First-principles data

When the reaction SiH4(g) → SiH3* + H* (dissociative adsorption) at the two atoms of one dimer (bare Si and bare Si) on clean Si(001)-2×1 (2.36 nm² cell) is calculated with transition-state theory on HSE06-D3(BJ)//r²SCAN+rVV10 (remark: r2SCAN+rVV10 missed its lab check on barriers), the lg(r/s⁻¹) per free surface site, gas → TS, 1 Torr, 400 °C is 4.2, the lg(r/s⁻¹) per free surface site, gas → TS, 1 Torr, 600 °C is 3.9, the lg(r/s⁻¹) per free surface site, gas → TS, 1 Torr, 800 °C is 3.8, the lg(r/s⁻¹) per free surface site, gas → TS, 1 Torr, 1000 °C is 3.8, the base-10 logarithm of the rate constant (s⁻¹) at 400 °C, with the adsorbed state as the initial state is 10.2 and the base-10 logarithm of the rate constant (s⁻¹) at 600 °C, with the adsorbed state as the initial state is 10.6.